With r²SCAN+D3(BJ), we obtain for a 2D slab of monoclinic ZrSnSSe3 in Pm, No. 6 (1 layer) a calculated band gap of 1.03 eV.